Ca2SbO3(OH)3 (space group Pmn21); r2SCAN, for one domain at 0 K; absolute value of the piezoelectric charge constant d<sub>33</sub> along the c axis 7.7 pC/N
hexagonal BaZnBO<sub>3</sub>F (space group P-6, hexagonal); r2SCAN, for one domain at 0 K; absolute value of the piezoelectric charge constant d<sub>33</sub> along the c axis 0.0 pC/N
orthorhombic ZnSrF<sub>4</sub> (space group Cmc2<sub>1</sub>, orthorhombic); r2SCAN, for one domain at 0 K; absolute value of the piezoelectric charge constant d<sub>33</sub> along the c axis 8.3 pC/N
cubic Al<sub>3</sub>Ga<sub>3</sub>Ca<sub>4</sub>O<sub>12</sub>Te (space group P-43n, cubic); r2SCAN, for one domain at 0 K; absolute value of the piezoelectric charge constant d<sub>33</sub> along the c axis 0.0 pC/N
tetragonal silver tetraiodocadmate (space group I-42m, tetragonal); r2SCAN+rVV10, for one domain at 0 K; absolute value of the piezoelectric charge constant d<sub>33</sub> along the c axis 0.0 pC/N
K2PbF6 (space group P31c); r2SCAN, for one domain at 0 K; absolute value of the piezoelectric charge constant d<sub>33</sub> along the c axis 18.9 pC/N
rhombohedral lead(II) zirconate (space group R3m, rhombohedral); r2SCAN, for one domain at 0 K; absolute value of the piezoelectric charge constant d<sub>33</sub> along the c axis 5.0 pC/N
monoclinic Ti<sub>2</sub>DyNaO<sub>6</sub> (space group P2<sub>1</sub>/m, monoclinic); a symmetry test for piezoelectricity; absolute value of the piezoelectric charge constant d<sub>33</sub> along the c axis 0.0 pC/N; maximum electromechanical coupling coefficient k_t² 0.0 %; highest longitudinal piezoelectric charge constant 0.0 pC/N; maximum longitudinal piezoelectric stress coefficient 0.00 C/m²; highest e<sub>31</sub>,f of a substrate-clamped film 0.00 C/m²; maximum longitudinal piezoelectric voltage coefficient 0 mV m/N
trigonal MgCaN<sub>2</sub>H<sub>2</sub> (space group P3m1, trigonal); r2SCAN, for one domain at 0 K; absolute value of the piezoelectric charge constant d<sub>33</sub> along the c axis 0.7 pC/N
orthorhombic GaMg<sub>2</sub>CaN<sub>3</sub> (space group Imm2, orthorhombic); r2SCAN, for one domain at 0 K; absolute value of the piezoelectric charge constant d<sub>33</sub> along the c axis 1.2 pC/N
orthorhombic strontium orthogermanate (space group Pna2<sub>1</sub>, orthorhombic); r2SCAN, for one domain at 0 K; absolute value of the piezoelectric charge constant d<sub>33</sub> along the c axis 6.2 pC/N
RbLiCl2 (space group P3121); r2SCAN, for one domain at 0 K; absolute value of the piezoelectric charge constant d<sub>33</sub> along the c axis 0.0 pC/N
BaSmO4B (space group P-6m2); PBEsol, for one domain at 0 K; absolute value of the piezoelectric charge constant d<sub>33</sub> along the c axis 0.0 pC/N
rhombohedral lithium metaantimonate (space group R3c, rhombohedral); r2SCAN, for one domain at 0 K; absolute value of the piezoelectric charge constant d<sub>33</sub> along the c axis 0.5 pC/N
Sr3CdZn5O9 (space group Cc); r2SCAN, for one domain at 0 K; absolute value of the piezoelectric charge constant d<sub>33</sub> along the c axis 23.4 pC/N
orthorhombic BaLiBr<sub>3</sub> (space group Ama2, orthorhombic); r2SCAN, for one domain at 0 K; absolute value of the piezoelectric charge constant d<sub>33</sub> along the c axis 25.2 pC/N
K2TeS2 (space group Cmc21); r2SCAN+rVV10, for one domain at 0 K; absolute value of the piezoelectric charge constant d<sub>33</sub> along the c axis 14.9 pC/N
rhombohedral lithium thioantimonate(III) (space group R3m, rhombohedral); r2SCAN, for one domain at 0 K; absolute value of the piezoelectric charge constant d<sub>33</sub> along the c axis 9.3 pC/N
orthorhombic lithium calcium orthosilicate (space group Pmc2<sub>1</sub>, orthorhombic); r2SCAN, for one domain at 0 K; absolute value of the piezoelectric charge constant d<sub>33</sub> along the c axis 4.9 pC/N
rhombohedral PbKF<sub>3</sub> (space group R3c, rhombohedral); r2SCAN, for one domain at 0 K; absolute value of the piezoelectric charge constant d<sub>33</sub> along the c axis 14.7 pC/N
tetragonal Ce<sub>3</sub>GeO<sub>8</sub> (space group I-42m, tetragonal); r2SCAN, for one domain at 0 K; absolute value of the piezoelectric charge constant d<sub>33</sub> along the c axis 0.0 pC/N
monoclinic NbScCa<sub>2</sub>O<sub>6</sub> (space group C2/m, monoclinic); a symmetry test for piezoelectricity; absolute value of the piezoelectric charge constant d<sub>33</sub> along the c axis 0.0 pC/N; maximum electromechanical coupling coefficient k_t² 0.0 %; highest longitudinal piezoelectric charge constant 0.0 pC/N; maximum longitudinal piezoelectric stress coefficient 0.00 C/m²; highest e<sub>31</sub>,f of a substrate-clamped film 0.00 C/m²; maximum longitudinal piezoelectric voltage coefficient 0 mV m/N
rhombohedral AlBiO<sub>3</sub> (space group R3m, rhombohedral); r2SCAN, for one domain at 0 K; absolute value of the piezoelectric charge constant d<sub>33</sub> along the c axis 8.0 pC/N
orthorhombic sodium sulfocyanate (space group Pmn2<sub>1</sub>, orthorhombic); r2SCAN, for one domain at 0 K; absolute value of the piezoelectric charge constant d<sub>33</sub> along the c axis 1.1 pC/N
MoO3 (space group P31m); r2SCAN, for one domain at 0 K; absolute value of the piezoelectric charge constant d<sub>33</sub> along the c axis 45.4 pC/N
tetragonal LiYO2 (space group I41/amd); a symmetry test for piezoelectricity; absolute value of the piezoelectric charge constant d<sub>33</sub> along the c axis 0.0 pC/N; maximum electromechanical coupling coefficient k_t² 0.0 %; highest longitudinal piezoelectric charge constant 0.0 pC/N; maximum longitudinal piezoelectric stress coefficient 0.00 C/m²; highest e<sub>31</sub>,f of a substrate-clamped film 0.00 C/m²; maximum longitudinal piezoelectric voltage coefficient 0 mV m/N
CaCO3 (space group R32); r2SCAN, for one domain at 0 K; absolute value of the piezoelectric charge constant d<sub>33</sub> along the c axis 0.0 pC/N
trigonal PdNa<sub>2</sub>F<sub>6</sub> (space group P321, trigonal); r2SCAN, for one domain at 0 K; absolute value of the piezoelectric charge constant d<sub>33</sub> along the c axis 0.0 pC/N
hexagonal AuEr<sub>3</sub>GeS<sub>7</sub> (space group P6<sub>3</sub>, hexagonal); PBEsol, for one domain at 0 K; absolute value of the piezoelectric charge constant d<sub>33</sub> along the c axis 22.9 pC/N
rhombohedral BaNdO<sub>4</sub>B (space group R32, rhombohedral); r2SCAN, for one domain at 0 K; absolute value of the piezoelectric charge constant d<sub>33</sub> along the c axis 0.0 pC/N
Zn2PI (space group I-42d); r2SCAN+rVV10, for one domain at 0 K; absolute value of the piezoelectric charge constant d<sub>33</sub> along the c axis 0.0 pC/N
LaBO3 (space group R3m); r2SCAN, for one domain at 0 K; absolute value of the piezoelectric charge constant d<sub>33</sub> along the c axis 15.2 pC/N